At the DD-PBE0 on HSE06 geometries level, Y_Zr–Si_Zr in monoclinic zirconium(IV) oxide (charge 0, spin 1/2, about C1 symmetry, nucleus: Y with 7 O at 2.14 to 2.39 Å, part of the defect, 4.01 Å from the atom with the most spin) (remark: a lower, rearranged state exists) shows a net spin on the atom (in its Voronoi cell) of 0.000 electrons. At the HSE06 hybrid DFT level, Va_O–Nb_Hf in monoclinic hafnium(IV) oxide (space group P2_1/c, #14) (charge 0, spin 1/2, on the O site with 4 Hf at a mean 2.20 Å, about C1 symmetry, nucleus: Hf with 6 O at 2.03 to 2.24 Å, 3.41 Å from the atom with the most spin) shows a net spin on the atom (in its Voronoi cell) of 0.000 electrons and a net d spin on the atom (in its PAW sphere) of 0.004 electrons. According to HSE06 hybrid DFT, S_P–S_P in cubic gallium monophosphide (charge +1, spin 1/2, about C2v symmetry, nucleus: P with 4 Ga at 2.35 to 2.36 Å, 9.75 Å from the atom with the most spin, mean of 2 alike) (remark: this charge is never the stable one) has a net spin on the atom (in its Voronoi cell) of 0.006 electrons, a net s spin on the atom (in its PAW sphere) of 0.001 electrons and a net p spin on the atom (in its PAW sphere) of 0.001 electrons. At the PBEsol on HSE06 geometries level, Al on Si's site next to Si on Hf's site in HfSiO4 (space group I41/amd) (charge 0, spin 1/2, about C1 symmetry, nucleus: Hf with 8 O at 2.10 to 2.43 Å, 3.54 Å from the atom with the most spin) (remark: a lower, rearranged state exists) shows a net spin on the atom (in its Voronoi cell) of -0.002 electrons. According to HSE06 hybrid DFT, Te_As–O_As in ZB gallium monoarsenide (charge +1, spin 1/2, about C1 symmetry, nucleus: Ga with 4 As at 2.45 Å, 4.05 Å from the atom with the most spin, the higher in isotropic coupling's size of 2 such) (remark: this charge is never the stable one) has a net spin on the atom (in its Voronoi cell) of 0.025 electrons, a net s spin on the atom (in its PAW sphere) of 0.008 electrons, a net p spin on the atom (in its PAW sphere) of 0.011 electrons and a net d spin on the atom (in its PAW sphere) of 0.003 electrons. At the HSE06 hybrid DFT level, N_O–N_O in rutile tin(IV) oxide (space group P4_2/mnm, #136) (charge -1, spin 1/2, about Cs symmetry, nucleus: Sn with 5 O at 2.05 to 2.08 Å and 1 N at 2.11 Å, 2.11 Å from the atom with the most spin, mean of 2 alike) shows a net spin on the atom (in its Voronoi cell) of -0.005 electrons, a net s spin on the atom (in its PAW sphere) of -0.007 electrons, a net p spin on the atom (in its PAW sphere) of -0.008 electrons, a net d spin on the atom (in its PAW sphere) of 0.002 electrons and a net f spin on the atom (in its PAW sphere) of 0.004 electrons. According to PBEsol on HSE06 geometries, Re on Ga's site in InGaZnO4 (space group P2/m) (Ga and Zn ordered in rows, charge +2, spin 1, about Cs symmetry, nucleus: Re with 5 O at 1.81 to 2.10 Å, part of the defect and with the most spin) has a net spin on the atom (in its Voronoi cell) of 1.299 electrons. At the DD-PBE0 on HSE06 geometries level, Ti_Hf–Al_Zr in ordered Hf0.5Zr0.5O2 (space group Pc, #7) (polar orthorhombic phase, Hf and Zr in alternate (001) planes, charge -2, spin 1/2, about C1 symmetry, nucleus: Ti with 6 O at 2.02 to 2.20 Å, part of the defect and with the most spin) shows a net spin on the atom (in its Voronoi cell) of 0.892 electrons. At the r²SCAN on HSE06 geometries level, O_N–C_N in sinoite (disilicon dinitride oxide) (charge +1, spin 1/2, about C1 symmetry, nucleus: C with 3 Si at 1.79 to 1.82 Å, part of the defect and with the most spin) shows a net spin on the atom (in its Voronoi cell) of 0.785 electrons. According to HSE06 hybrid DFT, Ga on Ge's site next to a vacancy of Ge in diamond-cubic Ge (space group Fd-3m) (at the measured lattice, charge 0, spin 1/2, about Cs symmetry, nucleus: Ge with 3 Ge at 2.48 to 2.53 Å, 3.58 Å from the atom with the most spin, mean of 2 alike) (remark: sensitive to the k-mesh) has a net spin on the atom (in its Voronoi cell) of 0.050 electrons, a net s spin on the atom (in its PAW sphere) of 0.012 electrons, a net p spin on the atom (in its PAW sphere) of 0.015 electrons and a net d spin on the atom (in its PAW sphere) of 0.002 electrons. At the DD-PBE0 on HSE06 geometries level, Ge_La–F_O in hexagonal lanthanum sesquioxide (space group P-3m1, #164) (charge -1, spin 1/2, on the O site with 4 La at a mean 2.39 Å, about C1 symmetry, nucleus: La with 7 O at 2.34 to 3.10 Å, 3.72 Å from the atom with the most spin) (remark: this charge is never the stable one) shows a net spin on the atom (in its Voronoi cell) of 0.032 electrons. According to DD-PBE0 on HSE06 geometries, Va_C–P_Si in beta-carborundum (3C polytype, charge +2, spin 1/2, about C3v symmetry, nucleus: P with 3 C at 1.82 Å, part of the defect and with the most spin) has a net spin on the atom (in its Voronoi cell) of 0.328 electrons. According to r²SCAN on HSE06 geometries, C on Al's site next to Y on Al's site in α-Al2O3 (space group R-3c) (charge 0, spin 1/2, about C1 symmetry, nucleus: Y with 7 O at 1.98 to 2.98 Å, part of the defect, 3.19 Å from the atom with the most spin) has a net spin on the atom (in its Voronoi cell) of 0.007 electrons. According to DD-PBE0 on HSE06 geometries, Va_P–Mg_In in zincblende indium monophosphide (space group F-43m, #216) (charge +1, spin 1/2, about C3v symmetry, nucleus: In with 3 P at 2.52 Å, with the most spin, mean of 3 alike) (remark: this charge is never the stable one) has a net spin on the atom (in its Voronoi cell) of 0.189 electrons. According to HSE06 hybrid DFT, Hf_Ga–Be_Ga in beta-gallium sesquioxide (charge +1, spin 1/2, on the Ga site with 4 O at a mean 1.84 Å and the Ga site with 6 O at a mean 2.00 Å, about C1 symmetry, nucleus: Hf with 6 O at 2.02 to 2.13 Å, part of the defect, 4.68 Å from the atom with the most spin) has a net spin on the atom (in its Voronoi cell) of 0.000 electrons. At the DD-PBE0 on HSE06 geometries level, interstitial Rh in beta-Si3N4 (space group P63/m) (charge -2, spin 1/2, about C3h symmetry, nucleus: Si with 4 N at 1.77 to 1.85 Å and 1 Rh at 2.47 Å, 2.47 Å from the atom with the most spin, mean of 3 alike) (remark: this charge is never the stable one) shows a net spin on the atom (in its Voronoi cell) of 0.062 electrons. At the r²SCAN on HSE06 geometries level, Cr_i–Au_Si in c-elemental silicon (charge -1, spin 2, about Cs symmetry, nucleus: Si with 3 Si at 2.34 to 2.36 Å, 1 Au at 2.48 Å and 1 Cr at 2.68 Å, 2.68 Å from the atom with the most spin, mean of 2 alike) (remark: sensitive to the k-mesh) shows a net spin on the atom (in its Voronoi cell) of -0.078 electrons. At the HSE06 hybrid DFT level, Mn_Ga–In_Ga in wurtzite gallium mononitride (space group P6_3mc, #186) (charge +1, spin 3/2, about C1 symmetry, nucleus: Mn with 4 N at 1.86 to 1.93 Å, part of the defect and with the most spin) shows a net spin on the atom (in its Voronoi cell) of 3.093 electrons, a net s spin on the atom (in its PAW sphere) of 0.022 electrons, a net p spin on the atom (in its PAW sphere) of 0.028 electrons and a net d spin on the atom (in its PAW sphere) of 2.992 electrons. According to r²SCAN on HSE06 geometries, Va_Y–Va_O in cubic yttrium sesquioxide (space group Ia-3, #206) (charge 0, spin 1/2, on the Y site with 6 O at a mean 2.28 Å, about C1 symmetry, nucleus: Y with 6 O at 2.12 to 2.39 Å, 2.39 Å from the atom with the most spin) (remark: this charge is never the stable one) has a net spin on the atom (in its Voronoi cell) of -0.008 electrons. At the r²SCAN on HSE06 geometries level, the Cd_Ti defect in antiferrodistortive strontium titanium trioxide (charge -1, spin 1/2, about C1 symmetry, nucleus: O with 2 Ti at 1.89 to 2.06 Å and 2 Sr at 2.72 to 2.74 Å, 2.69 Å from the atom with the most spin) (remark: this charge is never the stable one; some of the distortion may be the host's own) shows a net spin on the atom (in its Voronoi cell) of 0.060 electrons. At the HSE06 hybrid DFT level, Sn_Si–Hf_Si in alpha-quartz silicon(IV) oxide (charge +1, spin 1/2, about C1 symmetry, nucleus: Si with 4 O at 1.61 to 1.62 Å, 4.74 Å from the atom with the most spin) shows a net spin on the atom (in its Voronoi cell) of 0.000 electrons. According to PBEsol on HSE06 geometries, P on Si's site next to a vacancy of Si in ZrSiO4 (space group I41/amd) (charge 0, spin 1/2, about Cs symmetry, nucleus: Si with 4 O at 1.62 to 1.64 Å, 4.32 Å from the atom with the most spin, mean of 2 alike) has a net spin on the atom (in its Voronoi cell) of 0.000 electrons. According to r²SCAN on HSE06 geometries, C_N–C_B in cubic boron nitride (charge +1, spin 1/2, about Cs symmetry, nucleus: C with 1 C at 1.50 Å and 3 B at 1.59 to 1.72 Å, part of the defect and with the most spin) has a net spin on the atom (in its Voronoi cell) of 0.241 electrons. At the DD-PBE0 on HSE06 geometries level, the Rh_Ge defect in rutile germanium(IV) oxide (space group P4_2/mnm, #136) (charge 0, spin 1/2, about D2h symmetry, nucleus: Rh with 6 O at 1.93 to 1.95 Å, part of the defect and with the most spin) shows a net spin on the atom (in its Voronoi cell) of 0.692 electrons.